First-principles data

r²SCAN predicts that NaInSe2 (10-11) (R-3m) has an E_surf of 0.40 J m⁻².
r²SCAN gives Sm2MgSe4 (Fd-3m) a formation energy from the elements of -1.96 eV per atom.
r2SCAN+rVV10 predicts that Zr6NiGa2 (P-62m) has a crystal elongation from the Wulff construction of 1, an equilibrium crystal shape (ECS) flatness of 1.02, a fractional area of the dominant set of symmetry-equivalent faces on the Wulff polyhedron of 40 %, a Wulff-averaged surface energy of 1.98 J m⁻², an E_form (5 nm NP) of -0.146 eV per atom and an ECS sphericity of 0.96.
r2SCAN+rVV10 gives tetrarooseveltite (bismuth arsenate) a ρ of 7.68 g/cm3, an energy relative to competing phases of -148 meV atom⁻¹ and a cohesion energy of 4.34 eV per atom. Experimentally, it has a density of 7.64 g/cm³ (tetrarooseveltite, scheelite type, from X-ray cell).